Compound  Symmetry  System  Method  Remark  Result  experiment
Pd2Ag  Cmcm, No. 63  at 8 GPa  WC  -  density of states N(E) averaged over approximately EF ± 0.2 eV 0.879 states/eV per atom  -
GaBAsSb  R3m, No. 160  -  PET-OMAD-S (machine-learned potential)  without LO-TO splitting  highest phonon wavenumber at q = 0 (without LO–TO splitting) 681 cm⁻¹  -
Cd5HgS6  Cm, No. 8  +1% biaxial strain in the (001) plane  GGA-PBEsol  -  V/N 25.2 A^3/atom  -
Be3Zn3S4Se2  Cm, No. 8  +0.5% uniaxial strain along [001]  GLLB-SC  -  electron effective mass 0.24 m_0  -
ZrNbN2  P-6m2, No. 187  +3% uniaxial strain along [11-20]  PET-OMat-S (machine-learned potential)  -  E_strain 12.46 meV per atom; stress along the uniaxial loading direction (positive for tension) 11.54 GPa  -
Ca3SiSe  Imma, No. 74  -1% biaxial strain in the (001) plane  GGA-PBEsol  -  V/N 29.6 A^3/atom  -
HfCrN2  P-6m2, No. 187  -  LDA  doubtful: it includes the strain energy of another functional's geometry  ΔHf -1.39 eV atom⁻¹  -
Cr2PI  Pmn2_1, No. 31  +1% uniaxial strain along [001]  SevenNet-l3i5 (machine-learned potential)  -  V/N 18.9 A^3/atom  -
spinel Sn3N4  Fd-3m, No. 227  at 6 GPa  GGA-PBEsol  -  electron effective mass 0.12 m_0  -
B4 MgO  -  +1.6% uniaxial strain along [11-20]  GW (G₀W₀@PBE)  -  calculated band gap 5.50 eV  unstrained MgO (Fm-3m): band gap = 7.7 eV (approximate)
bcc Fe  -  started as Fmmm  LDA  -  net spin moment 2.20 μB per atom  saturation moment per atom = 2.218 μB (0 K)
Hf2MoTi2N5  Imm2, No. 44  on the lattice of Hf2ZrTi2N5  LDA  -  density of states N(E) averaged over approximately EF ± 0.2 eV 0.553 states/eV per atom  -